{"compound": "VMnFeNi", "space_group": "No. 216", "method": "r²SCAN", "magnetic moment [μB per atom]": 1.3}
{"compound": "RhIrAl2", "space_group": "Fm-3m", "method": "GGA-PBEsol", "magnetic moment [μB per atom]": 0.0}